Formula & Symmetry & Functional & κ$_L$ along the highest-κ direction at 300 K (r2SCAN, BTE) [W m-1 K-1] \\
\hline
CaMg$_2$Bi$_2$ & P$\bar{3}$m1 & r2SCAN meta-GGA & 4.87 \\
SrCa$_2$Y$_6$O$_{12}$ & P$\bar{6}$ & r2SCAN meta-GGA & 2.87 \\